Calculated properties

Calculations on an O atom (in C2HF3O2; bonded to C, and to Si of the surface) of reacted CF3COOH (turned into C3H4F3O2 (with CH3 from the slab, on Si)) on α-cristobalite SiO2(101) with 2.4 OSiMe3 and 2.4 OH per nm² (coverage 0.61 per nm²) with r²SCAN ΔSCF on r²SCAN+rVV10 geometries (remark: its lab check passed, but had no case like this; one of several forms of this termination; other products may be lower) yield an O 1s core-level binding energy (CLBE, from the surface's pre-adsorption vacuum level, aligned to one measured peak) of 537.13 eV, an O 1s relative binding energy (substrate line set to zero) of -0.14 eV, an O 1s BE shift from the substrate line (initial-state part only) of -0.09 eV and an O 1s core-level shift from the substrate line (final-state part only) of -0.05 eV.